r²SCAN predicts that Sr2Ag4InAl3 (space group P-4m2) has a CIELAB lightness of 88, a CIE a* of -2, a b* (CIELAB color) of 7 and a CIELAB chroma of 7.
r²SCAN gives Y5Cu2Sb (space group I4/mcm) (remark: metallic, and in good metals electrons carry most of the heat) a Pugh's ratio B/G of 2.58, a longitudinal wave velocity of 4.12 km s⁻¹, a S-wave velocity V_S of 2.08 km s⁻¹, a mean sound velocity v_m of 2.34 km s⁻¹, a Debye temp. of 237 K and an amorphous limit of the lattice thermal conductivity of 0.54 W m⁻¹ K⁻¹.